First-principles data

Within MACE-MPA-0 (machine-learned potential), orthorhombic AlGa2Sb3 (Imm2) (+3% [100] uniaxial strain) is found to have an atomic volume of 30.2 Å³/atom.